DFT results

At the r2SCAN meta-GGA level, Ca<sub>3</sub>ZnO<sub>4</sub> (Cmmm) (ε_[001] = -1.6%, uniaxial) shows a volume of 12.7 Å³ per atom.

At the r2SCAN meta-GGA level, MoCo<sub>8</sub> (I4/mmm) shows a volume of 11.3 Å³ per atom.

According to r²SCAN50, MgGeN<sub>2</sub> (R3m) has a volume of 11.4 Å³ per atom.

At the HSE06 hybrid DFT level, Nb<sub>4</sub>Co<sub>3</sub>Ir<sub>5</sub> (P2/m) (remark: doubtful) shows a volume of 14.9 Å³ per atom.